According to r²SCAN+SOC, Ca(OH)2 [C2/c] has a spin splitting of the valence band of 0.00 meV, a valence-band linear Rashba/Dresselhaus spin-splitting coefficient of 0.00 eV Å, a conduction band spin-splitting energy of 0.00 meV and a spin-splitting parameter α of the conduction band of 0.00 eV Å.
At the r²SCAN+SOC level, Na2MgCdCl6 [R3] shows a spin splitting of the valence band of 16 meV and a conduction band spin-splitting energy of 0.00 meV.